DFT results

one Cs adatom on unsupported monolayer 1H-MoS2 with both S sites of one vertical column occupied by O | HSE06+rVV10 on r2SCAN+rVV10 geometries (remark: not checked against measurements) | barrier to pass through the sheet from where it lands: 11.49 eV